Calculations on tetragonal LiCo4CuSi2 [P4/mmm, #123] with r2SCAN (remark: the magnetic order is undecided) yield a maximum atomic magnetic moment μ_max of 0.46 μB, a magnetization of 0.00 T, a magnitude of the spin polarization at the Fermi level of 0.00 % and a FM stabilisation energy against the most favourable competing order of -2 meV per magnetic atom. Calculations on orthorhombic diplatinum trioxide (Pt2O3) [Cccm, #66] with r2SCAN yield a maximum atomic magnetic moment μ_max of 0.33 μB, a magnetization of 0.03 T, a magnitude of the spin polarization at the Fermi level of 12 % and a FM stabilisation energy against the most favourable competing order of -20 meV per magnetic atom. With r2SCAN, we obtain for cubic MnFe2 [Fd-3m, #227] a maximum atomic magnetic moment μ_max of 4.11 μB, a magnetization of 1.42 T, a magnitude of the spin polarization at the Fermi level of 62 % and a FM stabilisation energy against the most favourable competing order of -59 meV per magnetic atom. Calculations on tetragonal Sc2Ta2N [P4/nmm, #129] with r2SCAN (remark: the magnetic order is undecided) yield a maximum atomic magnetic moment μ_max of 0.16 μB, a magnetization of 0.07 T, a magnitude of the spin polarization at the Fermi level of 2 % and a FM stabilisation energy against the most favourable competing order of 1 meV per magnetic atom. Calculations on monoclinic CuCF6 [P21, #4] with r2SCAN+rVV10 yield a maximum atomic magnetic moment μ_max of 0.74 μB, a magnetization of 0.00 T and a FM stabilisation energy against the most favourable competing order of -28 meV per magnetic atom. Calculations on triclinic SrFeSi2O6 [P-1, #2] with r2SCAN+U yield a maximum atomic magnetic moment μ_max of 3.36 μB, a magnetization of 0.00 T and a FM stabilisation energy against the most favourable competing order of -1 meV per magnetic atom. Calculations on monoclinic CoThCl6 [P21/c, #14] with r2SCAN+U (remark: the magnetic order is undecided) yield a maximum atomic magnetic moment μ_max of 2.69 μB, a magnetization of 0.16 T and a FM stabilisation energy against the most favourable competing order of 0.0 meV per magnetic atom. Calculations on hexagonal Nb2MoO6 [P63/mcm, #193] with r2SCAN yield a maximum atomic magnetic moment μ_max of 1.39 μB, a magnetization of 0.45 T, a magnitude of the spin polarization at the Fermi level of 96 % and a FM stabilisation energy against the most favourable competing order of 26 meV per magnetic atom. Calculations on triclinic BaFe2O3(OH)2·9H2O [P-1, #2] with r2SCAN+U+rVV10 yield a maximum atomic magnetic moment μ_max of 3.69 μB, a magnetization of 0.00 T and a FM stabilisation energy against the most favourable competing order of -244 meV per magnetic atom. Calculations on U3N5 [P-1] with r2SCAN (remark: the magnetic order is undecided) yield a maximum atomic magnetic moment μ_max of 0.93 μB, a magnetization of 0.31 T and a FM stabilisation energy against the most favourable competing order of 0.0 meV per magnetic atom. Calculations on HfNb2O5 [P-1] with r2SCAN yield a maximum atomic magnetic moment μ_max of 0.23 μB, a magnetization of 0.00 T and a FM stabilisation energy against the most favourable competing order of -13 meV per magnetic atom. Calculations on hexagonal HfNbFe3Rh [P63mc, #186] with r2SCAN yield a maximum atomic magnetic moment μ_max of 2.65 μB, a magnetization of 0.00 T, a magnitude of the spin polarization at the Fermi level of 0.00 % and a FM stabilisation energy against the most favourable competing order of -63 meV per magnetic atom. Calculations on monoclinic MnSb2Se5 [P21/m, #11] with HSE06+D3 (remark: the magnetic order is undecided) yield a maximum atomic magnetic moment μ_max of 4.38 μB, a magnetization of 0.00 T and a FM stabilisation energy against the most favourable competing order of -30 meV per magnetic atom. Calculations on tetragonal CrTiN [P4/nmm, #129] with r2SCAN yield a maximum atomic magnetic moment μ_max of 1.81 μB, a magnetization of 0.00 T, a magnitude of the spin polarization at the Fermi level of 0.00 % and a FM stabilisation energy against the most favourable competing order of -181 meV per magnetic atom. Calculations on trigonal MnOs2O6 [P-31m, #162] with r2SCAN+U (remark: the magnetic order is undecided) yield a maximum atomic magnetic moment μ_max of 4.06 μB, a magnetization of 0.11 T and a FM stabilisation energy against the most favourable competing order of -203 meV per magnetic atom. Calculations on CoAlCrBSe6 [R3] with r2SCAN (remark: the magnetic order is undecided) yield a maximum atomic magnetic moment μ_max of 2.84 μB, a magnetization of 0.11 T, a magnitude of the spin polarization at the Fermi level of 28 % and a FM stabilisation energy against the most favourable competing order of -2 meV per magnetic atom.